Calculated properties

DFT (LDA) predicts that a sheet of Ga6Te2SeS3 (remark: doubtful: it includes the strain energy of another functional's geometry) has an alloy formation energy referenced to the corresponding Ga$_{2}$TeS and Ga$_{2}$SeS sheets of -3.050 meV per atom.